Computed values

With r2SCAN+rVV10 on r2SCAN geometries, we obtain for amorphous BN (sp²-bonded) containing one interstitial K atom (charge +1, mean over cells) (remark: not checked against measurements; the glass is a bond-switching model; the guest binds to a flaw of the glass in some cells; may be too low, as a lower state was found; a saddle is unconfirmed; a lower path may be missing) a barrier to migrate 10 Å from its lowest site of 3.46 eV. With HSE06 on r2SCAN geometries, we obtain for interstitial Li in a-SiN:H with 20 at.% H (charge +1, mean over cells) (remark: not checked against measurements; the glass is a bond-switching model) a barrier to migrate 10 Å from its lowest site of 1.14 eV. Calculations on Cu_i in amorphous SrTiO3 (charge +1, mean over cells) with PBEsol on r2SCAN geometries (remark: not checked against measurements; a learned potential made the glass) yield a barrier to migrate 10 Å from its lowest site of 1.38 eV. With PBEsol on r2SCAN geometries, we obtain for Cu_i in amorphous Sc2O3 (charge +1, mean over cells) (remark: not checked against measurements; a learned potential made the glass) a barrier to migrate 10 Å from its lowest site of 1.29 eV. Calculations on an extra Cu atom in amorphous phosphosilicate with eight Si per P (charge 0, mean over cells) with HSE06 on r2SCAN geometries (remark: not checked against measurements; the glass is a bond-switching model) yield a barrier to migrate 10 Å from its lowest site of 1.14 eV. Calculations on an Ru atom added to borophosphosilicate glass (3 B : 2 P : 14 Si) (charge +1, mean over cells) with PBEsol on r2SCAN geometries (remark: not checked against measurements; the glass is a bond-switching model) yield a barrier to migrate 10 Å from its lowest site of 1.44 eV. With DD-PBE0 on r2SCAN geometries, we obtain for interstitial Mg in a-SiN:H with 20 at.% H (charge 0, mean over cells) (remark: not checked against measurements; the glass is a bond-switching model; the guest binds to a flaw of the glass in some cells; a lower path may be missing) a barrier to migrate 10 Å from its lowest site of 3.04 eV. With DFT (r2SCAN), we obtain for an extra Mg atom in amorphous Si2N2O (charge 0, mean over cells) (remark: not checked against measurements; a learned potential made the glass; a lower path may be missing; the guest binds to a flaw of the glass in some cells) a barrier to migrate 10 Å from its lowest site of 3.28 eV.